Computed values

β-Si3N4 (P63/m), (0001) surface, 5.8 Å film | PBE+D3(BJ) | conduction band minimum below the vacuum level: 3.91 eV [experiment: Si3N4 (amorphous): electron affinity 2.1 eV]
SnGeBi4Te8 (C2/m, no. 12), sheet, 1 layer | GLLB-SC | orientationally averaged effective hole mass (harmonic average): 0.642 m₀
TiVO4 (010) surface (Cmmm, no. 65), 9.8 Å film | GGA-PBEsol | DOS within ~0.2 eV of EF: 0.347 states/eV per atom | spin polarization around the Fermi energy: 99.14 % | maximum local spin moment: 0.995 Bohr magnetons
Ta2Nb2MoWP6 (Amm2) | GGA-PBE | DOS within ~0.4 eV of EF: 0.348 states/eV per atom
MgAl4HfN6 (Cm) | GGA-PBEsol | mean atomic volume: 11.5 Å³/atom
GeSi2 (11-20) surface (P3m1, no. 156), 5.9 Å film, hydrogen-capped | LDA | conduction band minimum below the vacuum level: 3.49 eV
W2Mo (001) surface (I4/mmm, no. 139), 9.5 Å film | GGA-PBEsol | γ_surf: 4.35 J/m²
HfSTe (P-6m2, no. 187) | PBE+D3(BJ) | unit-cell parameter a: 3.618 Å | cell length c: 12.98 Å
InAlN2 (Pmn2_1, no. 31) | MACE-MPA-0+D3(BJ) (machine-learned potential) | largest normal-mode wavenumber at the simulation cell's Brillouin-zone center: 727.0 cm-1
In2S3 (R-3c), (10-11) surface, 8.2 Å film | GGA-PBE | conduction band minimum below the vacuum level: 5.30 eV
hexagonal molybdenum(IV) telluride, sheet, 3 layers | rev-vdW-DF2 | cleaving energy: 0.37 J/m²
VNbO4 (100) surface (Imm2, no. 44), 3.9 Å film | GGA-PBEsol (remark: doubtful) | workfunction: 4.09 eV
Cd2SeS (P-4m2, no. 115), neutral S on the Se site, 32-atom cell, from the pure elements | PET-MAD-S 1.6 (machine-learned potential) | E_f: -0.13 eV
Pt2Sn3 (0001) surface (P6_3/mmc, no. 194), 19.5 Å film | GGA-PBE | DOS within ~0.2 eV of EF: 0.399 states/eV per atom
SnSi2Ge3 (Cmc2_1, no. 36) | GFN1-xTB (tight binding) | bulk modulus B: 76 GPa
titanium dihydride (TiH2), (101) film, about 8 Å thick, with Cl for the outermost H | LDA (VWN) | DOS within ~0.2 eV of EF: 0.413 states/eV per atom
CsTlF3 (Fm-3m, no. 225) | PBEsol+D3(BJ) | mean atomic volume: 21.0 Å³/atom
Pd2Ni3 (001) surface (Immm, no. 71), 19.9 Å film | GGA-PBEsol | workfunction: 4.75 eV
La2ScInO6 (P21/c), (010) surface, 11.7 Å film | GGA-PBEsol | γ_surf: 1.10 J/m²
awaruite (Ni3Fe) | GGA-PBE | unit-cell parameter a: 3.543 Å | ρ: 8.656 g/cm³ | nearest-neighbor distance averaged over all atoms: 2.506 Å | average distance from Ni to its 12 nearest neighbors: 2.506 Å [experiment: a = 3.54 Å (L1_2)]
Ru2Co3Si5 (P4/mmm, no. 123), neutral Co on the Si site (site 3 of 3), 40-atom cell, from the pure elements | GGA-PBEsol | E_f: 0.89 eV
InGa4P5 (Imm2, no. 44), neutral In on the Ga site (site 2 of 2), 30-atom cell, from the pure elements | MACE-MPA-0+D3(BJ) (machine-learned potential) | E_f: 0.62 eV
CdZnO2 (Cmmm, no. 65) | PBE+D3 | ΔEf: -1.22 eV atom⁻¹
Ga2PAs (P3m1, no. 156), neutral vacancy on the As sublattice, 36-atom cell, from the pure elements | GGA-PBE (remark: doubtful: it includes the strain energy of another functional's geometry) | E_f: 2.17 eV